Simulation summary

Si(100)-(2×1) passivated with one H per dimer atom (two per dimer) at an adsorbed HCl coverage of 3.4 per nm², removal of one surface atom as SiCl2(g), 1.18 nm² cell
functional: HSE06//r²SCAN+rVV10
remark: not checked against measurements; a rebuilt layer, which a real surface needn't reach; an upper bound
removal energy at the easiest site found, with any ligands taken from the surface: 1.67 eV